DFT results

[r²SCAN+rVV10] NpCl₃F in C2/m, #12: abs(m_spin) on Np (SOC) = 2.28 μ_B, net spin moment μS from a spin-orbit calculation = 2.86 μB per formula unit
[r2SCAN] BiNiTeO6 in P-31c: abs(m_spin) on Ni (SOC) = 0.89 μ_B
[r²SCAN+rVV10] MnMgSb₂S₄Br₂ in C2/m, #12: abs(m_spin) on Mn (SOC) = 4.29 μ_B
[r²SCAN+rVV10] ZrAuF₆ in P-1, #2: abs(m_spin) on Au (SOC) = 0.58 μ_B